Task: estimate the r2SCAN+U result for Ga2Ni7O10 (space group P-1).
Answer: bulk modulus 188 GPa

Task: estimate the r2SCAN+rVV10 result for In7TlTe8Se4 (space group P1).
Answer: density 5.73 g/cm³, energy above competing phases 50 meV/atom and cohesive energy 3.03 eV/atom

Q: What does r2SCAN give for a (201)-oriented surface of ScCoO3 perovskite (spin-restricted) (remark: may be polar)?
A: The surface energy is 2.07 J/m2.

Task: estimate the r2SCAN+rVV10 result for Sm5Sr16K3SbAsS22 (space group P1).
Answer: density 4.03 g/cm³ and energy above competing phases 29 meV/atom

Task: estimate the vdW-DF3-opt2 result for GaBiO3 (space group R-3).
Answer: volume 14.4 Å³/atom

Task: estimate the r2SCAN+rVV10 result for a (10-15)-oriented surface of K2Br (space group P6_3/mmc).
Answer: work function 2.20 eV

Q: What does r2SCAN+rVV10 give for the (100) surface of Cs2MgSe2 (space group Ibam)?
A: The surface energy is 0.31 J/m2.

Task: estimate the DD-r2SCANH with spin-orbit coupling result for ordered In0.5Al0.5F2 (space group Pnma).
Answer: calculated band gap 4.05 eV

Q: What does r2SCAN give for PdAuRe2N4 (space group Pmm2)?
A: The calculated band gap is 0.00 eV.

Task: estimate the PBEsol result for Fe2TiSi (space group Fm-3m).
Answer: net magnetic moment 0.00 μB/atom

Q: What does r2SCAN give for AgIr2P2Cl (space group P4/nmm)?
A: The volume is 19.9 Å³/atom.

Task: estimate the r2SCAN result for Cu3Au-type Pt3Ti.
Answer: formation energy -0.92 eV/atom

Q: What does r2SCAN+rVV10 give for MgInSbTe (space group Pmn21)?
A: The volume is 34.2 Å³/atom.

Q: What does r2SCAN give for a (100)-oriented surface of AlMgRb2Ge2 (space group Pmma) (remark: on (100), O next to Mg and Rb, H to Ge, Mg and Rb)?
A: The barrier to splitting adsorbed H2O in r2SCAN is 0.24 eV and the transition-state energy for splitting H2O in r2SCAN is -0.57 eV.

Q: What does r2SCAN give for NaNbSiO5 (space group P21/c) (element: Na)?
A: The binding energy of the loosest Na atom is 5.52 eV, the voltage for the loosest Na atom is 5.52 V, the volume that the loosest Na atom takes up is -4.0 Å³, the change of the cell's net moment with one Na atom removed is 1 μB and the voltage at which the first Na leaves is 5.52 V.

Q: What does r2SCAN+rVV10 give for a (021)-oriented surface of SnLa3LiTe3 (space group Cc) (remark: may be polar)?
A: The surface energy is 0.77 J/m2.

Task: estimate the r2SCAN result for Gd2S3-type Sc2O3 (space group Pnma).
Answer: net magnetic moment 0.00 μB/atom

Task: estimate the r2SCAN result for a (100)-oriented surface of CuLiSi2B12 (space group Pc) (remark: may be polar).
Answer: surface energy 2.00 J/m2

Task: estimate the r2SCAN+rVV10 result for the (021) surface of Cs2NaTaSe4 (space group Fddd).
Answer: surface energy 0.21 J/m2

Task: estimate the r2SCAN+rVV10 result for a (010)-oriented surface of ZnRb2O2 (space group Ibam).
Answer: surface energy 0.42 J/m2

Task: estimate the r2SCAN result for ThYGe2 (space group Amm2).
Answer: net magnetic moment 0.00 μB/atom

Task: estimate the r2SCAN+U result for NbTi2O6 (space group P4_2/mnm).
Answer: density 4.77 g/cm³, energy above competing phases 11 meV/atom and states at Fermi level 0.20 per eV per atom

Q: What does r2SCAN give for Bi2Sr4O9 (space group P2_1/c)?
A: The bulk modulus is 106 GPa.

Q: What does r2SCAN give for a (0001)-oriented surface of Ga2Pt2Mg3Sr (space group P3m1)?
A: The surface energy is 0.42 J/m2.

Q: What does r2SCAN give for AlSr3LiSb2Se2 (space group P2/m)?
A: The electronic permittivity by r2SCAN is 6.83.

Q: What does r2SCAN+rVV10 give for a (116)-oriented surface of Cd2GeSiAs4 (space group I-4)?
A: The surface energy is 0.82 J/m2.

Q: What does r2SCAN give for Ni4Zn2AlGe (space group R-3m)?
A: The shear modulus is 56 GPa and the Young's modulus is 151 GPa.

Task: estimate the r2SCAN+U result for BiLaO3 (space group C2/m).
Answer: density 7.29 g/cm³ and energy above competing phases 31 meV/atom

Task: estimate the r2SCAN result for a (10-1)-oriented surface of MoVAgTeO8 (space group P-1) (on: cation).
Answer: adsorption energy of H2O on a metal or metalloid ion -0.70 eV, adsorption energy of NH3 on a metal or metalloid ion -1.02 eV and adsorption energy of H2O on a metal or metalloid ion less that of NH3 0.32 eV

Q: What does r2SCAN give for Ta3In2S6 (space group P321)?
A: The volume is 22.5 Å³/atom.

Task: estimate the r2SCAN result for the (2-1-11) surface of Mg2Zn (space group P-3).
Answer: surface energy 0.76 J/m2

Q: What does BEEF-vdW give for Mo3HgTe3 (space group P6_3/m)?
A: The calculated least direct gap is 0.16 eV.